Calculations on LaCuO₂ (space group No. 129) with r2SCAN meta-GGA yield a magnetization M of 0.00 μ_B/atom.
With r2SCAN+rVV10, we obtain for RbAg₂NbS₄ (space group No. 2) a magnetization M of 0.00 μ_B/atom.
With r2SCAN meta-GGA, we obtain for Ni2BeZn (space group Fm-3m) a magnetization M of 0.08 μ_B/atom.
With r2SCAN meta-GGA, we obtain for KBa₃Nd₂Zn₁₂ (space group No. 44) (remark: 4f moments left out) a magnetization M of 0.00 μ_B/atom.
Calculations on La2Te (space group I4/mmm) with r2SCAN+rVV10 yield a magnetization M of 0.00 μ_B/atom.
With HSE06 hybrid DFT, we obtain for cubic thallium(I) hexafluorosilicate a magnetization M of 0.00 μ_B/atom.
With DFT (PBE), we obtain for Ni₂CuSn (space group No. 225) a magnetization M of 0.00 μ_B/atom.
Calculations on stannite copper cadmium tin selenide (space group No. 121) with r2SCAN+rVV10 yield a magnetization M of 0.00 μ_B/atom.